| Crystal | Symmetry | System | Method | Remark | Result |
|---|---|---|---|---|---|
| hexagonal Ti₃AlC₂ (titanium aluminum carbide 312) | P6₃/mmc | lithium-on-aluminum substitution, 1 in 8 | DFT-r2SCAN | - | ΔE_sub 1.79 eV |
| orthorhombic VNbO₅ | Pnma | zirconium-on-vanadium substitution, 1 in 4 | HLE16 | doubtful: the moment doesn't fit the electron count, so bands are partly filled on this k-mesh | net magnetic moment of the simulation cell (spin only) 0.601 μB; largest atomic spin magnetic moment 0.251 μB |
| GaB3N2P2 | Cm | Si substituting for Ga (3-fold site), 1 in 4 | BEEF-vdW | - | DOS within ~0.4 eV of EF 0.140 states/eV per atom |
| orthorhombic Pt₅Co₃ | Cmmm | neutral cobalt-site vacancy (next to 2 Co and 10 Pt), 32-atom cell, Co-rich | PET-OMat-S (machine-learned potential) | - | defect formation energy 0.96 eV |
| cadmium germanium phosphide chalcopyrite | - | tin-on-phosphorus substitution, 1 in 16 | PBEsol+D3 | doubtful | net magnetic moment of the simulation cell (spin only) 0.087 μB; largest atomic spin magnetic moment 0.032 μB |
| orthorhombic Ga₅Ni₂La | Immm | - | DFT-r2SCAN | - | DOS within ~0.4 eV of EF 0.323 states/eV per atom; polycrystalline shear modulus in the Voigt-Reuss-Hill approximation 55.74 GPa; isotropic Young's modulus in the Voigt–Reuss–Hill (VRH) scheme 140.9 GPa; νH 0.264; aggregate compressional wave velocity VP 4.824 km/s; transverse acoustic velocity vT in polycrystalline form 2.732 km/s |
| monoclinic Sc₂Te₃ (scandium(III) telluride) | P2₁/m | - | DFT-HSE06 | - | calculated E_gap 0.94 eV |
| rhombohedral Ga₅Mg | R32 | neutral gallium-site vacancy (next to 10 Ga and 2 Mg), 24-atom cell | HISS | - | DOS within ~0.4 eV of EF 0.322 states/eV per atom |
| monoclinic Al₈RhRu₃ | C2/m | - | MS-PBEl | - | calculated E_gap 0.00 eV |
| Cu3Au-type InNi₃ | - | tin-on-nickel substitution, 1 in 24 | DFT-PBEsol | doubtful | net magnetic moment of the simulation cell (spin only) 0.231 μB |
| K2TaSnO6 | Fm-3m | - | vdW-DF-cx | - | DOS within ~0.4 eV of EF 0.489 states/eV per atom |
| (100) tetragonal ZnRh₂Ta surface | I4/mmm | 4.1 Å film | WC | - | WF 4.46 eV |
| V₅TaC₄ | - | (100) surface slab, about 12 Å thick (on the ordered crystal's own axes) | DFT-PBEsol | - | calculated E_gap 0.00 eV |
| orthorhombic Ga₄PdPt₃Ba₂ | C222 | neutral antisite platinum on the gallium sublattice (site 2 of 3), 30-atom cell, from the pure elements | r2SCAN+SOC | doubtful: it includes the strain energy of another functional's geometry | defect formation energy 0.62 eV |
| (001) tetragonal CaSr₄O₅ surface | I4/m | 5.1 Å film | DFT-PBEsol | - | calculated E_gap 2.34 eV |
| tetragonal BiAgSTe | P4/nmm | - | DFT-PBEsol | - | DOS within ~0.2 eV of EF 0.127 states/eV per atom |